Computed values

formula, space group, method, computed band gap [eV]
orthorhombic Fe2Zr4As3, "Amm2, orthorhombic", PBEsol+DMFT, 0.00